Simulation summary

* Pu3Al (Pm-3m, #221): DFT (r2SCAN) reflectance at 450 nm 60 %, reflectance at 550 nm 58 %, reflectance at 633 nm 62 %, reflectance at 650 nm 63 %
* MgSnP2O7 (P-1): r2SCAN shifted to the HSE06 gap photon energy at which the direct absorption coefficient reaches 1 μm⁻¹ 4.53 eV, theoretical offset of the absorption onset above the band gap 0.06 eV, photon energy at which the direct absorption coefficient reaches 10 μm⁻¹ 4.55 eV, α at 589 nm (direct transitions only) 0.00 per μm, photovoltaic efficiency limit of a 0.5 μm film from direct optical transitions 0.0 %